First-principles data

With DFT (r2SCAN), we obtain for K3NaMgCl6 (R-3c) a r2SCAN gap without the coupling of 6.00 eV.
Calculations on CsScTe2 (R-3m) with DFT (r2SCAN) yield a r2SCAN gap without the coupling of 1.10 eV.